At the r²SCAN+rVV10 level, a shorted capacitor of wurtzite Ga0.67Sc0.33N (0001) between Nb-ended NbN(111) electrodes (8 cation planes thick, ordered alloy with zigzag chains of the rarer cation, rock-salt NbN strained to fit the film, abrupt single-domain model, at the interface that the polarization points away from) (remark: not checked against measurements; the electrode is strained by up to 6.2%) shows a film–electrode spacing, measured from the outermost cations to the first electrode plane of 2.68 Å, a vertical buckling in the electrode's terminating layer at the interface of 0.07 Å, a Q_Bader/A of the electrode's nearer half of 4.40 e/nm², an average atoms-in-molecules (AIM) charge q(N) of the film's outermost nitrogen of -1.69 e and a max. height of film N above the film's terminating cation layer of 0.61 Å.